MgAgCu2 in I-4m2; HSE06; density of states within about 0.2 eV of the Fermi level 0.241 states/eV per atom; mean Fermi velocity 14.04 10⁵ m/s
AgCuZnSnTe4 in I-4; LDA; bulk modulus 54 GPa
FePt2Cd in P4/mmm; PET-OMat-S (machine-learned potential); energy of formation -0.27 eV/atom
RhNiMg2 in P4/mmm; MACE-MPA-0 (machine-learned potential); volume 14.8 Å³/atom
BaLi2Se2 in I4/mmm; PBEsol; elastic Debye temperature 272.6 K
NaAlSnTe2Se2 in C2; AM05; energy of mixing from NaAlSnSe4 and NaAlSnTe4 in the I-4 structure -0.754 meV/atom
ZrTiSi in P4/nmm; PBEsol; phonon-limited resistivity at 300 K 35.8 μΩ cm
BeCdGe2As4 in I-4, +1% strain applied along the [001] axis; PET-OMat-S (machine-learned potential); lowest optical phonon at the zone centre (negative if imaginary) 64.99 cm⁻¹
TiV2MoO6 in R3; r2SCAN+rVV10 (remark: doubtful: it includes the strain energy of another functional's geometry); energy of formation -2.66 eV/atom
Cu2PtAl3 in Cmmm; PET-OMat-S (machine-learned potential); shear modulus (Hill average) 39.68 GPa; Young's modulus (Hill average) 108.2 GPa; Poisson's ratio (Hill average) 0.364; longitudinal speed of sound in a polycrystal 4.808 km/s; transverse speed of sound in a polycrystal 2.224 km/s; elastic Debye temperature 310.2 K
CuC2N2Se2 in P-1, using the CuC2N2S2 cell parameters; LDA+U; largest spin moment on one atom 0.434 μB
RbLiS in F-43m; WC; theoretical smallest direct gap 2.532 eV
BaAlZn2Ga2 in P-3m1; PBEsol; volume 20.9 Å³/atom
Hf4Ge3C in Pm-3m; PBEsol; transverse speed of sound in a polycrystal 2.538 km/s; elastic Debye temperature 323.9 K
ZrNi2As2 in P-3m1; r2SCAN; resistivity times mean free path, ρλ (along c) 9.970 10⁻¹⁶ Ω m²
Pb4Se3S in Cm; PET-OMat-S (machine-learned potential) (remark: without LO-TO splitting); top optical phonon 240 cm-1
Hg2SnSiBi4 in I-4; HSE06; density of states within about 0.4 eV of the Fermi level 0.118 states/eV per atom
Al2GeS in I-42d, -0.5% biaxial strain in the (110) plane; HSE06; strain normal to the (110) plane 0.293 %
Al3GaSnAs2Se in Cm; optB86b-vdW (remark: doubtful: it includes the strain energy of another functional's geometry); energy of mixing from Ga4SnAs2Se and Al4SnAs2Se in the I-42m structure -0.888 meV/atom
Ba2ZnCu in P4/mmm, using the Ba2AuCu cell parameters; LDA (remark: doubtful); mean Fermi velocity 3.827 10⁵ m/s
MgScInAl in Pmmm; HSE12s (remark: without LO-TO splitting); top optical phonon 289 cm-1
CdZnSeTe in I212121, at a pressure of 6 GPa; r2SCAN; volume 26.0 Å³/atom
CsKNaLiTe2 in Pmm2; r2SCAN+D3(BJ); mean electronic relative permittivity 4.052; long-wavelength refractive index (mean over directions) 2.013
rock-salt MgSe in Fm-3m, -3% uniaxial strain along [111]; DD-r2SCANH; theoretical band gap 3.16 eV; vs expt.: unstrained MgSe (zincblende, F-43m): band gap = 4.0 eV